Calculated properties

Calculations on CrAl (Fd-3m) with mBEEF yield a magnetic moment per atom of 0.00 μ_B/atom.
With BEEF-vdW, we obtain for Fe₄CoSn₂ (R3̄m, #166) a magnetic moment per atom of 1.42 μ_B/atom.
With HSE06, we obtain for Fe₇Ni (Pmmm, #47) (-2.25% biaxial strain in (001), no Poisson relaxation) a magnetic moment per atom of 2.63 μ_B/atom.
With LDA, we obtain for ScNi₅ (P6/mmm, #191) ([11̄00]–[112̄0] shear strain: +6.75%) a magnetic moment per atom of 0.24 μ_B/atom.
Calculations on Ca4FeNi2C5 (C2/m) (-1.5% biaxial strain in the (001) plane) with PBEsol (remark: not the ground state) yield a magnetic moment per atom of 0.11 μ_B/atom.
Calculations on TaV2CrN4 (R3m) with r2SCAN yield a magnetic moment per atom of 0.70 μ_B/atom.
Calculations on Sr2FeTaO6 (P4/mmm) (+2% biaxial strain in the (001) plane) with v2-sregTM yield a magnetic moment per atom of 0.44 μ_B/atom.
Calculations on Co5Ni3Fe2 (Amm2) with r2SCAN yield a magnetic moment per atom of 1.61 μ_B/atom.
Calculations on Rh3Co4Ti (Pmm2) (on the lattice of Rh3Co4Ni) with PBEsol yield a magnetic moment per atom of 0.52 μ_B/atom.
Calculations on Au₃RuF₇ (Imm2, #44) with HSE06 yield a magnetic moment per atom of 0.19 μ_B/atom.
Calculations on MgCu₂Cl₆ (C2/m, #12) with r2SCAN yield a magnetic moment per atom of 0.22 μ_B/atom.
With PBEsol, we obtain for CoCu₇ (P2/m, #10) a magnetic moment per atom of 0.16 μ_B/atom.
Calculations on Co₅NiGe₄ (Pm, #6) with LDA yield a magnetic moment per atom of 0.15 μ_B/atom.
With PBEsol+SOC, we obtain for Na₃CrH₆ (C2/m, #12) (-1.5% (001) biaxial strain) a magnetic moment per atom of 0.30 μ_B/atom.
Calculations on TiFe5 (F-43m) with mTASK (remark: doubtful) yield a magnetic moment per atom of 1.99 μ_B/atom.
With LDA+U, we obtain for Rb₂MnF₅ (P4/mmm, #123) (using the Cs₂MnF₅ cell parameters) a magnetic moment per atom of 0.50 μ_B/atom.
With r2SCAN, we obtain for Cr₂Ru₃Rh₃Hg₄ (Pmmm, #47) (remark: doubtful) a magnetic moment per atom of 0.44 μ_B/atom.
Calculations on NpFe2Si2 (I4/mmm) (+4.5% biaxial strain in the (001) plane, other dimensions held) with LDA (VWN) yield a magnetic moment per atom of 0.00 μ_B/atom.
Calculations on VPd₆In (P4/mmm, #123) with HSE06 yield a magnetic moment per atom of 0.13 μ_B/atom.
With LDA, we obtain for MnFeAu₄Zn₂ (P4/mmm, #123) a magnetic moment per atom of 0.87 μ_B/atom.
With LAK, we obtain for PbCuPt₂O₆ (Cmmm, #65) (using the PbPdPt₂O₆ cell parameters) a magnetic moment per atom of 0.00 μ_B/atom.
Calculations on VFe₂Pt₂ (C2/m, #12) (under uniaxial strain of +1% in the [010] direction) with PBEsol (remark: doubtful) yield a magnetic moment per atom of 0.89 μ_B/atom.
With r2SCAN, we obtain for La₂Mn₄RhB₄ (Fmmm, #69) a magnetic moment per atom of 0.66 μ_B/atom.
With r2SCAN, we obtain for FeCo₄Ni₂ (R3m, #160) (-1.5% (0001) biaxial strain) a magnetic moment per atom of 1.58 μ_B/atom.
With HSE06, we obtain for Ti₂Mo₅Co (Pmmm, #47) (under uniaxial strain of +3% in the [100] direction) a magnetic moment per atom of 0.15 μ_B/atom.
Calculations on CsMnC₃N₃ (Fm3̄m, #225) with MN15-L yield a magnetic moment per atom of 0.12 μ_B/atom.
Calculations on Fe2Pt3Cu2 (C2/m) with HSE06 yield a magnetic moment per atom of 1.08 μ_B/atom.
With PBEsol+SOC, we obtain for Fe₂Pd₃Ni₃ (Pm, #6) (+1.5% (001) biaxial strain) a magnetic moment per atom of 1.05 μ_B/atom.
With PBEsol+SOC, we obtain for Zr2Sn2FeCo (P4212) a magnetic moment per atom of 0.21 μ_B/atom.
With OFR2, we obtain for AgNiRhCl₆ (P3̄1m, #162) a magnetic moment per atom of 0.22 μ_B/atom.
With HISS, we obtain for K2CuC2O6 (Fdd2) (at 3 GPa) a magnetic moment per atom of 0.09 μ_B/atom.
With TPSS, we obtain for MnTe₂ (Cmce, #64) a magnetic moment per atom of 1.05 μ_B/atom.